Computed values

## a-InGaZnO4 cooled at a rate of 3 × 10¹² K/s, O atom (bonded to 2 In, 1 Ga and 1 Zn; 2.55 Å from the defect) at an O vacancy holding two H (charge 0; as two H on metals; the missing O was bonded to 3 In and 1 Zn; nearest metals Zn at 1.9 Å, In at 2.2 Å, In at 2.2 Å, In at 2.3 Å and Ga at 3.1 Å)
HSE06 on r2SCAN geometries results
remark: such values missed their lab check; a learned potential made the glass
¹⁷O quadrupolar coupling constant C_Q: -2.08 MHz